Calculated properties

- silicon dioxide in I-42d, temperature: 600: Boltzmann equation in PET-MAD, on a structure that the potential relaxed and DFT didn't mean lattice thermal conductivity κ_L at 600 K (BTE, machine learning potential) 6.18 W/m·K, lattice contribution to the thermal conductivity at 600 K, maximum over all directions (Boltzmann transport, machine-learnt potential) 6.49 W/m·K, phonon thermal conductivity κ_ph in the direction where it is lowest, from the Boltzmann equation with an ML potential at 600 K 5.57 W/m·K, κ_ph anisotropy ratio (max/min, 600 K, MLFF + BTE) 1.16, mean phonon thermal conductivity κ_ph at 600 K for isotopically pure material (Boltzmann transport, machine-learned force field) 6.19 W/m·K, MLIP-BTE average phonon linewidth normalized by frequency at 600 K 4.60 %